[DFT-r2SCAN] TiMoSi (space group Pnma), Re substituting for Mo, 1 in 8: substitution energy = 0.01 eV
[r²SCAN-L] Ti3TaCoAl5 (space group P4mm), neutral Al-on-Ti antisite (site 2 of 3), 40-atom cell, from the pure elements (remark: doubtful: it includes the strain energy of another functional's geometry): defect formation energy = 0.40 eV